Relaxed structures from a DFT study of these cases:
- F on N's site with added H near the interface of Si3N4 on the polar faces of GaN
- F on N's site near the interface of Si3N4 on the polar faces of GaN

They can include metastable forms and reference structures, such as a clean host or a free molecule. Learned potentials proposed many of the starting structures, and made any amorphous part.

A periodic cell (FGa75H21N145Si50, charge +2), relaxed in r2SCAN:
292
Lattice="11.4786 0 0 -0.4415 11.4701 0 -0.2932 -0.2245 23.9293" pbc="T T T"
H 7.227 10.31 0.022
N 10.157 1.23 0.444
N 0.029 6.625 0.55
N 9.182 4.399 0.686
N 1.683 0.431 0.849
N 6.99 1.965 0.806
N 3.836 2.712 0.838
N 0.76 3.561 0.836
N 6.127 4.98 0.761
N 2.164 8.855 0.824
N 10.534 9.631 0.787
N 4.3 11.091 0.783
N 3.055 5.772 0.873
N 8.301 7.353 0.935
N 5.259 8.078 0.888
N 7.412 10.405 1.011
Ga 8.738 2.494 1.234
Ga 0.398 1.677 1.348
Ga 1.784 7.028 1.346
Ga 10.133 7.833 1.336
Ga 9.225 10.975 1.296
Ga 6.521 0.273 1.439
Ga 3.373 0.901 1.444
Ga 5.686 3.171 1.394
Ga 10.948 4.867 1.404
Ga 7.84 5.551 1.443
Ga 4.753 6.26 1.398
Ga 0.84 10.18 1.367
Ga 2.579 4.078 1.454
Ga 6.991 8.617 1.542
Ga 3.913 9.339 1.481
N 0.351 1.734 3.338
N 8.793 2.497 3.269
N 10.965 4.82 3.335
N 1.697 7.088 3.348
N 10.1 7.84 3.329
N 9.213 10.936 3.294
N 6.529 0.192 3.401
N 3.47 0.943 3.404
N 5.649 3.255 3.364
N 2.567 3.997 3.405
N 7.868 5.537 3.374
N 4.814 6.315 3.38
N 3.903 9.362 3.408
N 0.813 10.119 3.358
N 6.992 8.613 3.458
Ga 7.008 1.992 3.941
Ga 10.528 9.661 3.933
Ga 1.681 0.448 3.971
Ga 10.087 1.235 3.98
Ga 3.898 2.729 4.013
Ga 0.804 3.497 3.982
Ga 9.206 4.256 3.962
Ga 6.092 5.02 4.002
Ga 3.027 5.798 3.96
Ga -0.037 6.579 3.97
Ga 8.321 7.322 3.967
Ga 5.217 8.08 4.041
Ga 2.12 8.861 4.006
Ga 7.45 10.428 3.99
Ga 4.341 11.155 4.043
N 7.004 1.981 5.925
N 0.809 3.499 5.949
N 9.212 4.266 5.927
N 3.02 5.799 5.94
N 10.525 9.641 5.945
N 1.682 0.445 5.962
N 10.091 1.211 5.96
N 3.897 2.737 5.972
N 6.108 5.025 5.953
N -0.057 6.561 5.961
N 8.319 7.331 5.953
N 5.22 8.093 5.986
N 2.123 8.873 5.969
N 7.456 10.411 5.958
N 4.342 11.155 5.996
Ga 10.094 7.849 6.316
Ga 7.872 5.525 6.535
Ga 6.555 0.208 6.589
Ga 3.446 0.961 6.605
Ga 0.379 1.722 6.611
Ga 8.755 2.481 6.569
Ga 5.667 3.233 6.575
Ga 2.577 4.016 6.586
Ga 10.974 4.759 6.566
Ga 4.783 6.294 6.581
Ga 1.729 7.084 6.568
Ga 6.986 8.635 6.551
Ga 3.891 9.373 6.599
Ga 0.811 10.146 6.611
Ga 9.208 10.909 6.604
N 8.749 2.501 8.53
N 5.663 3.227 8.532
N 10.985 4.769 8.528
N 7.876 5.546 8.482
N 4.797 6.29 8.537
N 1.727 7.098 8.521
F 10.086 7.81 8.503
N 6.992 8.641 8.506
N 3.879 9.362 8.545
N 6.554 0.188 8.558
N 3.455 0.965 8.567
N 0.385 1.714 8.596
N 2.575 4.018 8.554
N 0.808 10.136 8.6
N 9.215 10.899 8.582
Ga 9.199 4.29 9.138
Ga 5.2 8.09 9.14
Ga 10.07 1.266 9.204
Ga 6.985 1.975 9.191
Ga 3.9 2.748 9.218
Ga 6.104 4.989 9.159
Ga 3.043 5.785 9.2
Ga 0.108 6.433 9.193
Ga 8.111 7.283 9.17
Ga 2.14 8.863 9.247
Ga 7.437 10.407 9.215
Ga 4.324 11.143 9.181
Ga 1.742 0.468 9.288
Ga 0.85 3.481 9.251
Ga 10.621 9.997 9.464
N -0.064 6.644 11.044
N 8.358 7.388 11.017
N 10.058 1.245 11.139
N 9.199 4.348 11.051
N 6.145 4.989 11.104
N 3.004 5.806 11.139
N 5.251 8.051 11.069
N 4.277 11.096 11.113
N 6.992 1.967 11.154
N 3.897 2.761 11.168
N 0.827 3.53 11.239
N 2.149 8.837 11.19
N 7.431 10.403 11.171
N 1.715 0.427 11.257
N 10.557 9.775 11.372
Ga 6.467 0.169 11.73
Ga 8.766 2.571 11.71
Ga 10.956 4.857 11.68
Ga 7.869 5.615 11.738
Ga 4.799 6.255 11.715
Ga 10.097 7.909 11.736
Ga 6.991 8.604 11.722
Ga 5.665 3.218 11.791
Ga 1.692 7.058 11.838
Ga 3.943 9.29 11.77
Ga 3.489 0.97 11.875
Ga 0.351 1.71 11.864
Ga 2.609 4.052 11.938
Ga 9.093 11.037 11.95
Ga 0.974 10.119 12.072
H 3.693 1.101 13.444
H 0.212 1.494 13.394
N 6.109 0.014 13.557
N 8.953 2.956 13.552
N 10.801 5.205 13.589
N 8.091 5.781 13.632
N 5.02 6.102 13.6
N 10.002 7.822 13.617
N 6.989 8.276 13.588
N 1.404 7.133 13.738
N 4.067 8.685 13.743
N 2.956 4.282 13.799
N 9.039 -0.011 13.942
N 5.585 3.134 13.867
H -0.009 4.538 14.021
N 1.577 9.818 13.968
H 6.557 3.388 14.088
Si 9.156 4.576 14.095
H 4.271 9.617 14.139
Si 8.407 7.425 14.16
Si 5.501 7.607 14.205
Si -0.212 6.841 14.277
Si 4.56 4.65 14.366
H 0.457 2.654 14.462
Si 2.394 8.334 14.496
H 9.337 10.969 14.509
Si 5.62 1.338 14.608
Si 6.965 11.176 14.632
Si 8.847 1.726 14.727
N 0.554 3.408 15.144
N 7.274 1.376 15.292
Si 2.18 3.907 15.273
Si 0.898 10.601 15.265
N 1.525 0.807 15.505
N 10.672 10.643 15.678
N 3.377 2.738 15.842
N 9.21 4.326 15.755
N 4.665 0.459 15.906
N 10.111 1.837 15.91
N 5.7 7.647 15.908
N 8.476 7.862 15.855
N 6.593 10.169 15.928
N -0.385 6.79 16.015
N 4.715 4.833 16.09
Si 10.625 3.46 16.183
N 2.811 8.038 16.17
Si -0.095 0.801 16.294
Si 3.026 1.178 16.282
H 9.039 5.105 16.378
N 1.957 5.258 16.393
Si 7.044 8.586 16.452
Si 9.808 7.583 16.908
Si 4.382 7.923 16.909
N 1.291 10.019 16.895
Si 5.276 10.861 16.931
Si 4.544 3.34 16.988
H 6.441 2.072 17.085
Si 3.45 5.392 17.208
Si 0.507 5.751 17.16
Si -0.363 10.191 17.304
N 4.25 9.573 17.53
N 11.084 4.208 17.618
Si 2.514 9.165 17.613
N 5.699 2.359 17.727
H 6.814 6.038 17.84
N 2.595 1.35 17.926
N 10.303 8.911 17.945
N -0.139 0.31 18.007
N 9.4 6.426 18.089
N 4.068 6.695 18.105
N 6.856 0.115 18.177
N 3.495 3.998 18.197
N 7.09 8.762 18.158
H 2.059 0.604 18.344
N 0.608 6.747 18.591
H 8.735 2.137 18.681
Si 7.929 5.983 18.8
Si 2.674 2.726 18.939
Si 7.376 10.356 18.889
N 9.65 2.2 19.119
Si 10.067 3.88 19.06
Si 5.914 1.268 19.16
N 8.36 4.418 19.34
N 2.111 8.846 19.34
Si 10.365 0.678 19.422
Si 10.569 6.506 19.377
N 8.983 10.666 19.507
Si 6.505 8.117 19.726
Si 10.113 9.29 19.652
Si 4.281 6.27 19.832
Si 1.609 7.263 19.947
N 4.98 -0.077 19.956
N 1.302 3.022 19.969
N 3.821 2.29 20.117
N 10.934 4.973 20.081
N 5.431 4.894 20.172
N 2.568 5.854 20.275
N 7.501 6.853 20.252
N 9.9 7.764 20.322
N 4.897 7.917 20.277
N 6.645 9.746 20.324
N 6.406 2.464 20.376
Si 7.118 4.03 20.438
N 2.145 0.313 20.508
Si 1.132 4.649 20.616
N -0.025 9.882 20.605
Si 1.719 10.059 20.59
Si 3.778 0.732 20.797
Si 4.899 3.359 20.758
Si 4.783 9.726 20.809
N 10.991 0.93 21.137
Si 1.133 1.591 21.054
H -0.385 10.695 21.122
Si 8.695 7.367 21.475
H 0.166 8.229 21.527
N 0.707 7.364 21.568
N 3.139 9.868 21.684
Si 7.263 10.086 21.922
N 8.365 0.279 22.146
N 7.363 4.298 22.178
N 0.778 4.825 22.328
N 8.208 8.738 22.335
N 4.515 3.633 22.415
N 9.548 6.022 22.37
N 5.533 10.139 22.414
H 7.558 0.828 22.465
N 4.079 0.934 22.475
Si 9.803 1.255 22.488
N 1.675 2.292 22.541
N 10.12 3.029 22.522
H 5.494 6.123 22.566
Si -0.162 6.232 22.644
Si 8.969 4.391 22.832
Si 5.785 4.722 22.934
Si 3.427 2.401 23.042
Si 0.381 3.346 23.039
Si 4.051 10.822 22.957
H 1.932 8.63 23.731
H 10.163 9.383 23.694
H 5.003 7.911 23.797
H 7.96 7.288 23.851

A periodic cell (FGa75H21N145Si50), relaxed in r2SCAN:
292
Lattice="11.4786 0 0 -0.4415 11.4701 0 -0.2932 -0.2245 23.9293" pbc="T T T"
H 7.227 10.338 0.014
N 10.163 1.233 0.442
N 0.037 6.625 0.54
N 9.184 4.399 0.677
N 1.691 0.432 0.831
N 6.995 1.968 0.797
N 3.843 2.711 0.839
N 0.769 3.559 0.83
N 6.134 4.978 0.759
N 3.071 5.767 0.845
N 2.174 8.86 0.81
N 10.54 9.636 0.775
N 4.305 11.093 0.784
N 8.304 7.354 0.922
N 5.26 8.078 0.88
N 7.416 10.414 1.002
Ga 8.739 2.498 1.252
Ga 1.804 7.029 1.331
Ga 10.137 7.838 1.333
Ga 9.231 10.976 1.304
Ga 0.407 1.674 1.356
Ga 5.694 3.173 1.41
Ga 10.951 4.86 1.399
Ga 7.847 5.553 1.444
Ga 4.76 6.259 1.408
Ga 0.847 10.182 1.37
Ga 6.526 0.28 1.453
Ga 3.374 0.901 1.457
Ga 2.589 4.083 1.459
Ga 6.992 8.623 1.529
Ga 3.918 9.34 1.488
N 0.361 1.732 3.333
N 8.799 2.508 3.272
N 10.971 4.807 3.313
N 1.727 7.093 3.313
N 10.111 7.841 3.307
N 0.82 10.121 3.347
N 9.218 10.944 3.286
N 6.532 0.203 3.402
N 3.473 0.947 3.407
N 5.656 3.262 3.371
N 2.577 4.001 3.402
N 7.876 5.538 3.362
N 4.828 6.317 3.379
N 6.992 8.624 3.434
N 3.909 9.368 3.407
Ga -0.008 6.568 3.928
Ga 10.534 9.665 3.939
Ga 1.684 0.444 3.995
Ga 10.093 1.242 3.992
Ga 7.016 2 3.966
Ga 3.906 2.732 4.032
Ga 0.813 3.496 3.993
Ga 9.216 4.271 3.986
Ga 6.11 5.028 4.026
Ga 3.041 5.802 3.974
Ga 8.319 7.329 3.957
Ga 2.124 8.863 4.015
Ga 7.454 10.432 4
Ga 5.228 8.088 4.052
Ga 4.344 11.159 4.059
N 7.013 1.995 5.934
N 0.824 3.493 5.947
N 9.225 4.293 5.941
N 3.042 5.797 5.94
N -0.004 6.535 5.858
N 8.316 7.349 5.9
N 10.522 9.644 5.927
N 7.452 10.424 5.948
N 1.683 0.436 5.967
N 10.095 1.227 5.952
N 3.91 2.737 5.982
N 6.134 5.04 5.97
N 5.227 8.102 5.986
N 2.124 8.874 5.966
N 4.341 11.159 6.001
Ga 10.121 7.823 6.25
Ga 6.557 0.218 6.604
Ga 3.441 0.96 6.632
Ga 0.383 1.718 6.632
Ga 8.769 2.503 6.596
Ga 5.681 3.251 6.602
Ga 2.587 4.017 6.602
Ga 11.001 4.77 6.586
Ga 7.897 5.575 6.6
Ga 4.799 6.305 6.6
Ga 1.732 7.078 6.566
Ga 7.002 8.643 6.574
Ga 3.89 9.373 6.619
Ga 9.204 10.922 6.629
Ga 0.798 10.136 6.657
F 10.161 7.087 8.029
N 8.753 2.543 8.544
N 7.91 5.666 8.538
N 4.803 6.304 8.546
N 1.738 7.081 8.516
N 6.974 8.675 8.513
N 6.525 0.222 8.563
N 3.424 0.963 8.585
N 0.395 1.701 8.601
N 5.675 3.267 8.55
N 2.591 4.016 8.561
N 11.039 4.703 8.551
N 3.863 9.361 8.558
N 0.735 10.107 8.617
N 9.18 10.987 8.564
Ga 9.205 4.343 9.138
Ga 5.226 8.102 9.148
Ga 10.079 1.259 9.208
Ga 6.994 2.001 9.193
Ga 3.909 2.747 9.22
Ga 6.164 5.054 9.167
Ga 3.053 5.791 9.201
Ga 0.108 6.421 9.197
Ga 8.394 7.537 9.199
Ga 2.093 8.87 9.238
Ga 7.437 10.443 9.195
Ga 4.305 11.147 9.182
Ga 1.677 0.398 9.298
Ga 0.866 3.453 9.261
Ga 10.372 9.582 9.352
N 10.059 1.267 11.149
N 9.196 4.355 11.064
N 6.139 4.995 11.117
N 3.003 5.811 11.146
N -0.069 6.637 11.061
N 8.33 7.381 11.099
N 5.243 8.061 11.084
N 4.275 11.101 11.118
N 6.99 1.973 11.162
N 3.898 2.765 11.175
N 2.131 8.843 11.195
N 7.432 10.414 11.168
N 1.724 0.436 11.281
N 0.833 3.528 11.254
N 10.555 9.808 11.452
Ga 6.474 0.166 11.721
Ga 8.769 2.579 11.708
Ga 10.954 4.858 11.68
Ga 7.864 5.629 11.739
Ga 4.799 6.264 11.713
Ga 10.087 7.949 11.737
Ga 6.99 8.614 11.729
Ga 5.667 3.229 11.78
Ga 1.68 7.064 11.835
Ga 3.922 9.291 11.757
Ga 3.492 0.974 11.865
Ga 0.349 1.709 11.869
Ga 2.607 4.057 11.932
Ga 9.124 11.031 11.917
Ga 0.917 10.124 12.052
H 0.206 1.523 13.406
H 3.797 1.138 13.452
N 6.098 -0.008 13.552
N 8.935 2.954 13.565
N 10.793 5.195 13.601
N 5.008 6.106 13.608
N 9.998 7.804 13.64
N 6.981 8.287 13.613
N 8.071 5.772 13.657
N 2.951 4.274 13.805
N 1.402 7.126 13.75
N 4.06 8.679 13.753
N 5.576 3.139 13.865
N 9.014 0.005 13.957
H -0.019 4.527 14.021
N 1.585 9.815 13.984
H 6.548 3.381 14.092
Si 9.143 4.573 14.1
H 4.262 9.618 14.132
Si 8.402 7.417 14.158
Si 5.495 7.611 14.206
Si -0.219 6.833 14.276
Si 4.558 4.648 14.36
H 0.446 2.653 14.46
Si 2.388 8.334 14.496
H 9.314 10.972 14.497
Si 5.575 1.324 14.57
Si 6.948 11.178 14.631
Si 8.82 1.718 14.727
N 0.551 3.392 15.161
N 7.236 1.376 15.287
Si 2.175 3.899 15.272
Si 0.896 10.592 15.268
N 1.514 0.801 15.514
N 10.669 10.635 15.689
N 9.205 4.324 15.766
N 4.646 0.444 15.909
N 10.089 1.832 15.921
N 3.367 2.728 15.851
N 5.693 7.641 15.917
N 8.471 7.858 15.866
N 6.583 10.169 15.934
N -0.384 6.783 16.026
N 4.711 4.824 16.092
Si 10.615 3.453 16.184
N 2.804 8.033 16.184
Si -0.109 0.797 16.287
Si 3.016 1.167 16.285
H 9.05 5.114 16.378
N 1.955 5.247 16.403
Si 7.038 8.583 16.447
Si 9.807 7.58 16.905
Si 4.376 7.919 16.913
N 1.29 10.026 16.912
Si 5.266 10.856 16.925
Si 4.539 3.331 16.983
H 6.418 2.045 17.062
Si 3.451 5.384 17.207
Si 0.504 5.745 17.16
Si -0.363 10.192 17.31
N 4.249 9.568 17.543
N 11.078 4.201 17.623
Si 2.511 9.16 17.613
N 5.694 2.348 17.722
H 6.813 6.037 17.841
N 2.591 1.343 17.933
N -0.147 0.31 18.012
N 10.306 8.908 17.951
N 9.399 6.428 18.095
N 4.067 6.686 18.11
N 6.857 0.111 18.178
N 3.498 3.992 18.202
N 7.088 8.759 18.16
H 2.042 0.603 18.345
N 0.609 6.738 18.597
H 8.746 2.13 18.652
Si 7.928 5.982 18.798
Si 2.671 2.722 18.938
Si 7.374 10.351 18.886
N 9.642 2.196 19.131
Si 10.064 3.877 19.058
Si 5.918 1.264 19.153
N 8.356 4.416 19.338
N 2.111 8.839 19.347
Si 10.362 0.676 19.425
Si 10.569 6.503 19.378
N 8.98 10.662 19.514
Si 6.504 8.116 19.724
Si 10.113 9.287 19.654
Si 4.28 6.266 19.831
Si 1.609 7.258 19.949
N 4.979 -0.075 19.956
N 1.296 3.018 19.966
N 3.809 2.292 20.127
N 10.929 4.969 20.083
N 5.431 4.891 20.171
N 2.568 5.849 20.279
N 7.5 6.851 20.252
N 9.903 7.761 20.326
N 4.897 7.913 20.281
N 6.641 9.744 20.324
N 6.4 2.463 20.371
Si 7.116 4.027 20.436
N 2.145 0.308 20.512
Si 1.127 4.644 20.614
N -0.026 9.879 20.61
Si 1.72 10.054 20.592
Si 3.778 0.732 20.799
Si 4.896 3.358 20.756
Si 4.783 9.727 20.809
N 10.992 0.926 21.14
Si 1.133 1.588 21.055
H -0.384 10.695 21.123
Si 8.696 7.363 21.474
H 0.169 8.225 21.528
N 0.709 7.36 21.569
N 3.141 9.867 21.686
Si 7.264 10.085 21.921
N 8.367 0.277 22.15
N 7.366 4.292 22.173
N 0.777 4.822 22.324
N 8.208 8.736 22.327
N 4.519 3.63 22.415
N 9.548 6.018 22.365
N 5.534 10.14 22.411
H 7.566 0.817 22.5
N 4.082 0.933 22.475
Si 9.806 1.253 22.499
N 1.681 2.293 22.536
N 10.125 3.027 22.517
H 5.501 6.115 22.561
Si -0.161 6.229 22.647
Si 8.971 4.387 22.831
Si 5.788 4.716 22.939
Si 3.432 2.399 23.047
Si 0.386 3.343 23.039
Si 4.054 10.822 22.963
H 1.946 8.647 23.717
H 10.172 9.395 23.683
H 7.962 7.283 23.839
H 4.993 7.906 23.789

A periodic cell (FGa75H21N145Si50, charge +2), relaxed in HSE06:
292
Lattice="11.4786 0 0 -0.4415 11.4701 0 -0.2932 -0.2245 23.9293" pbc="T T T"
H 7.23 10.307 0.022
N 10.16 1.23 0.444
N 0.027 6.626 0.544
N 9.183 4.4 0.682
N 6.993 1.964 0.827
N 3.838 2.712 0.835
N 0.761 3.561 0.832
N 6.128 4.98 0.757
N 2.164 8.856 0.831
N 10.534 9.631 0.796
N 4.303 11.088 0.776
N 1.684 0.431 0.87
N 3.055 5.772 0.895
N 8.304 7.355 0.937
N 5.261 8.078 0.895
N 7.413 10.403 1.01
Ga 8.741 2.495 1.235
Ga 0.399 1.68 1.349
Ga 1.781 7.028 1.347
Ga 10.134 7.833 1.341
Ga 9.225 10.974 1.299
Ga 6.523 0.269 1.441
Ga 3.378 0.901 1.442
Ga 5.686 3.173 1.394
Ga 10.95 4.867 1.398
Ga 7.841 5.552 1.438
Ga 4.755 6.259 1.402
Ga 0.84 10.179 1.377
Ga 2.579 4.075 1.454
Ga 6.992 8.617 1.546
Ga 3.914 9.338 1.483
N 0.351 1.734 3.34
N 8.796 2.498 3.271
N 10.966 4.819 3.331
N 10.101 7.839 3.335
N 9.213 10.936 3.297
N 6.53 0.189 3.403
N 3.474 0.943 3.404
N 5.649 3.256 3.365
N 2.567 3.994 3.406
N 7.87 5.537 3.371
N 4.817 6.314 3.384
N 1.696 7.088 3.351
N 3.904 9.362 3.411
N 0.813 10.118 3.365
N 6.993 8.613 3.462
Ga 7.009 1.992 3.936
Ga 10.528 9.662 3.936
Ga 1.683 0.449 3.967
Ga 10.088 1.235 3.982
Ga 3.899 2.728 4.014
Ga 0.804 3.498 3.982
Ga 9.208 4.257 3.961
Ga 6.094 5.019 4.002
Ga 3.028 5.797 3.956
Ga -0.036 6.576 3.97
Ga 8.32 7.32 3.968
Ga 5.218 8.08 4.043
Ga 2.121 8.86 4.009
Ga 7.451 10.428 3.994
Ga 4.342 11.154 4.046
N 7.005 1.98 5.924
N 9.213 4.267 5.927
N 3.021 5.798 5.939
N 10.524 9.639 5.948
N 1.684 0.444 5.962
N 10.091 1.21 5.962
N 3.898 2.736 5.973
N 0.809 3.499 5.95
N 6.11 5.024 5.954
N -0.056 6.559 5.96
N 8.32 7.33 5.953
N 5.221 8.092 5.989
N 2.123 8.871 5.973
N 7.458 10.409 5.962
N 4.343 11.153 5.998
Ga 10.094 7.847 6.308
Ga 7.873 5.524 6.536
Ga 6.557 0.207 6.59
Ga 3.448 0.96 6.604
Ga 0.38 1.721 6.61
Ga 8.755 2.481 6.568
Ga 5.668 3.231 6.574
Ga 2.578 4.015 6.584
Ga 10.975 4.758 6.566
Ga 4.783 6.293 6.58
Ga 1.729 7.082 6.568
Ga 6.987 8.633 6.553
Ga 3.891 9.372 6.601
Ga 0.811 10.146 6.61
Ga 9.209 10.908 6.607
N 8.749 2.502 8.53
N 5.664 3.226 8.532
N 10.986 4.768 8.528
N 7.875 5.545 8.484
N 4.798 6.289 8.537
N 1.726 7.094 8.522
F 10.083 7.795 8.503
N 6.993 8.639 8.509
N 3.879 9.36 8.547
N 6.556 0.187 8.56
N 3.458 0.964 8.567
N 0.386 1.712 8.595
N 2.576 4.017 8.553
N 0.807 10.136 8.601
N 9.216 10.899 8.586
Ga 9.199 4.289 9.138
Ga 5.2 8.088 9.141
Ga 10.07 1.268 9.201
Ga 6.985 1.974 9.191
Ga 3.901 2.747 9.216
Ga 0.851 3.48 9.247
Ga 6.104 4.987 9.159
Ga 3.045 5.784 9.2
Ga 0.109 6.429 9.195
Ga 8.108 7.28 9.173
Ga 2.139 8.861 9.245
Ga 7.437 10.406 9.218
Ga 4.326 11.14 9.181
Ga 1.745 0.467 9.284
Ga 10.624 10.007 9.471
N -0.065 6.642 11.045
N 8.356 7.385 11.019
N 10.058 1.243 11.138
N 9.2 4.346 11.051
N 6.146 4.985 11.104
N 3.004 5.806 11.139
N 5.252 8.046 11.071
N 4.28 11.09 11.113
N 6.992 1.966 11.153
N 3.898 2.759 11.166
N 0.829 3.531 11.233
N 2.148 8.835 11.189
N 7.432 10.4 11.176
N 1.715 0.423 11.252
N 10.556 9.774 11.375
Ga 6.468 0.169 11.732
Ga 8.766 2.569 11.709
Ga 10.956 4.854 11.68
Ga 7.87 5.612 11.739
Ga 4.801 6.25 11.717
Ga 10.095 7.906 11.739
Ga 6.991 8.599 11.726
Ga 5.664 3.215 11.791
Ga 1.691 7.057 11.839
Ga 3.941 9.284 11.768
Ga 3.49 0.966 11.869
Ga 0.354 1.71 11.854
Ga 2.611 4.051 11.935
Ga 9.092 11.038 11.951
Ga 0.974 10.117 12.07
H 3.687 1.095 13.443
H 0.218 1.498 13.39
N 6.115 0.029 13.562
N 8.954 2.954 13.55
N 10.805 5.2 13.59
N 8.095 5.774 13.632
N 5.024 6.091 13.602
N 9.996 7.812 13.618
N 6.987 8.265 13.591
N 1.397 7.138 13.738
N 4.064 8.676 13.742
N 2.953 4.284 13.8
N 9.038 -0.003 13.948
N 5.581 3.128 13.873
H -0.01 4.535 14.026
N 1.576 9.817 13.969
H 6.55 3.385 14.094
Si 9.163 4.572 14.092
H 4.271 9.603 14.14
Si 8.403 7.415 14.162
Si 5.498 7.598 14.205
Si -0.217 6.837 14.277
Si 4.554 4.643 14.371
H 0.467 2.648 14.477
Si 2.39 8.335 14.496
H 9.335 10.98 14.514
Si 5.625 1.347 14.615
Si 6.965 11.188 14.638
Si 8.852 1.731 14.731
N 0.56 3.407 15.151
N 7.279 1.381 15.299
Si 2.183 3.914 15.278
Si 0.904 10.601 15.268
N 1.531 0.807 15.51
N 9.215 4.321 15.75
N 10.68 10.649 15.677
N 3.378 2.745 15.842
N 4.669 0.471 15.907
N 10.12 1.84 15.907
N 5.698 7.648 15.907
N 8.473 7.858 15.856
N 6.593 10.173 15.927
N -0.391 6.786 16.013
N 4.705 4.834 16.093
Si 10.629 3.462 16.181
N 2.811 8.04 16.171
Si -0.087 0.803 16.294
Si 3.03 1.184 16.283
H 9.04 5.096 16.375
N 1.952 5.26 16.4
Si 7.041 8.588 16.447
Si 9.806 7.58 16.907
Si 4.383 7.927 16.908
N 1.291 10.02 16.893
Si 5.278 10.866 16.93
Si 4.537 3.343 16.992
H 6.428 2.063 17.085
Si 3.444 5.396 17.21
Si 0.496 5.751 17.161
Si -0.362 10.193 17.302
N 4.247 9.577 17.52
N 11.078 4.215 17.618
Si 2.515 9.163 17.607
N 5.688 2.355 17.725
H 6.814 6.047 17.846
N 2.592 1.36 17.923
N 10.302 8.911 17.938
N -0.137 0.31 18.005
N 9.403 6.425 18.09
N 4.065 6.7 18.104
N 6.845 0.118 18.177
N 3.497 4.004 18.204
N 7.086 8.768 18.155
H 2.056 0.614 18.34
N 0.605 6.75 18.587
H 8.73 2.147 18.718
Si 7.933 5.988 18.802
Si 2.68 2.727 18.943
Si 7.37 10.361 18.883
N 9.661 2.208 19.117
Si 10.068 3.889 19.058
Si 5.898 1.275 19.16
N 8.363 4.425 19.344
N 2.114 8.845 19.334
Si 10.369 0.682 19.421
Si 10.571 6.512 19.378
N 8.982 10.672 19.496
Si 10.11 9.296 19.641
Si 6.505 8.121 19.721
Si 4.28 6.275 19.828
Si 1.607 7.264 19.937
N 4.983 -0.078 19.956
N 1.312 3.029 19.973
N 3.833 2.281 20.11
N 10.94 4.978 20.08
N 5.43 4.899 20.18
N 2.567 5.86 20.27
N 7.5 6.856 20.251
N 9.896 7.772 20.319
N 4.898 7.922 20.27
N 6.646 9.748 20.319
N 6.406 2.475 20.368
Si 7.114 4.043 20.437
N 2.144 0.317 20.5
Si 1.136 4.657 20.614
N -0.022 9.887 20.586
Si 1.722 10.061 20.576
Si 3.778 0.723 20.799
Si 4.902 3.358 20.757
Si 4.787 9.732 20.802
N 10.996 0.932 21.137
Si 1.137 1.597 21.051
H -0.38 10.698 21.103
N 0.697 7.36 21.549
Si 8.692 7.369 21.47
H 0.151 8.22 21.498
N 3.143 9.883 21.67
Si 7.266 10.085 21.917
N 8.374 0.273 22.149
N 7.364 4.3 22.175
N 0.778 4.826 22.325
N 8.202 8.735 22.333
H 7.565 0.827 22.445
N 4.516 3.628 22.413
N 9.545 6.022 22.364
N 5.535 10.141 22.405
N 4.075 0.933 22.475
Si 9.809 1.253 22.492
N 1.676 2.295 22.539
N 10.122 3.027 22.524
H 5.485 6.119 22.564
Si -0.169 6.229 22.633
Si 8.97 4.391 22.83
Si 5.784 4.719 22.929
Si 4.055 10.823 22.95
Si 3.427 2.4 23.039
Si 0.38 3.346 23.035
H 1.929 8.635 23.74
H 10.167 9.383 23.706
H 5.007 7.91 23.806
H 7.966 7.295 23.856
